Q: What does HSE06 give for H in an interstitial position next to Cl substituting for C in 4H-SiC (4H polytype, charge -1, spin 1/2, on the hexagonal site of C, about C1 symmetry, nucleus: Si with 4 C at 1.88 to 1.89 Å, 2.65 Å from the atom with the most spin) (remark: the isotropic part lacks core polarization)?
A: The smallest-magnitude principal value of the ²⁹Si hyperfine tensor is -30.4 MHz, the intermediate-magnitude principal value of the ²⁹Si hyperfine tensor is -30.5 MHz and the ²⁹Si principal hyperfine coupling constant of largest magnitude is -34.0 MHz.